Simulation summary

Compound  Symmetry  Method  Width of hyperbolic range [eV]  Mean interband ε2 from 800 to 2500 nm
Sc3C2  R-3m  r2SCAN+rVV10  0.19  6.9